DFT results

monoclinic Ca2Au7Ga2 [#12] / r2SCAN / EFG Vzz (Ca): 3.29 ×10²¹ V/m² / EFG asymmetry parameter η at the Ca site: 0.29 / magnitude of the Ca quadrupole coupling constant: 3.24 MHz / highest NQR transition frequency for Ca: 0.689 MHz / EFG Vzz (Ga): 9.97 ×10²¹ V/m² / EFG asymmetry parameter η at the Ga site: 0.07
Y2Pd3Ga5 [Ibam] / r2SCAN / number of electrons in occupied 4d states per Y atom: 2.0 / DOS-weighted average of E − EF over occupied Y 4d states: -2.42 eV / number of electrons in occupied 4d states per Pd atom: 9.2 / DOS-weighted average of E − EF over occupied Pd 4d states: -3.74 eV / number of electrons in occupied 4s states per Ga atom: 1.1 / DOS-weighted average of E − EF over occupied Ga 4s states: -6.80 eV